DFT results

Task: estimate the transition-state theory on PBEsol result for one adsorbed Rh atom at an A-type step (square microfacet) of Rh(111) with an alternating Rh–Zn step edge (remark: the same calculation in r2SCAN+rVV10 missed its lab check on barriers; the added element's arrangement is assumed).
Answer: single-path hop rate of a step-attached adatom along the step foot at 25 °C 0.0063 s⁻¹, single-path hop rate of a step-attached adatom along the step foot at 100 °C 6.2 s⁻¹, single-path hop rate of a step-attached adatom along the step foot at 250 °C 16000 s⁻¹ and single-path hop rate of a step-attached adatom along the step foot at 400 °C 1.3e+06 s⁻¹

Task: estimate the rev-vdW-DF2//r²SCAN+rVV10 result for the reaction O-MoOCl3* + NH3 → O-MoOCl2(NH2)* + HCl (co-reactant's ligand exchange; following O-H* + MoOCl4 → O-MoOCl3* + HCl; the grafted Mo is bonded to one O of the surface) on alpha-cristobalite SiO2 (101) surface, single silanol coverage 4.9 /nm² (surface supercell of 1.63 nm²) (remark: r2SCAN+rVV10 missed its lab check on barriers; no saddle was found).
Answer: activation energy from the adsorbed state 1.65 eV